First-principles data

SevenNet-l3i5 (machine-learned potential) predicts that Sr2TiO3F2 (space group P4/nmm) has a lowest Γ-point phonon frequency excluding acoustic modes (imaginary reported as negative) of 44.41 cm⁻¹.
DFT-r2SCAN predicts that AgCd2GaTe4 (space group Pmn21) has a lowest Γ-point phonon frequency excluding acoustic modes (imaginary reported as negative) of 28.27 cm⁻¹.
HSE06+D3(BJ) predicts that Hf3SSe4Te (space group P3m1) has a lowest Γ-point phonon frequency excluding acoustic modes (imaginary reported as negative) of 23.56 cm⁻¹.
SOGGA gives CaSF (space group C2/m) a lowest Γ-point phonon frequency excluding acoustic modes (imaginary reported as negative) of 77.43 cm⁻¹, a ⟨ε_∞⟩ of 3.857 and an isotropically averaged refractive index n(λ → ∞) of 1.964.
DFT-r2SCAN gives TiWCoCu (space group Pmmm) (+1% uniaxial strain along [001]) a lowest Γ-point phonon frequency excluding acoustic modes (imaginary reported as negative) of 136.6 cm⁻¹.
DFT-r2SCAN predicts that Heusler Ru2SnZr (biaxially strained by +0.5% in the (001) plane) has a lowest Γ-point phonon frequency excluding acoustic modes (imaginary reported as negative) of 182.6 cm⁻¹.
DFT-PBEsol gives As2BaNiRu (space group I-4m2) a lowest Γ-point phonon frequency excluding acoustic modes (imaginary reported as negative) of 89.43 cm⁻¹.
PET-MAD-S 1.6 (machine-learned potential) predicts that AsB3InP3 (space group P3m1) has a lowest Γ-point phonon frequency excluding acoustic modes (imaginary reported as negative) of 29.03 cm⁻¹.